DFT results

GGA-PBE run on Sc₃InN₄ (R3̄m), -0.8% biaxial strain in the (0001) plane finished: ε_⊥ (normal to the (0001) plane) = 0.380 %